Calculated properties

Σ25 (534)[11-2] symmetric tilt grain boundary in fcc Cu
functional: DFT-r2SCAN
shortest Cu-Cu distance: 2.35 Å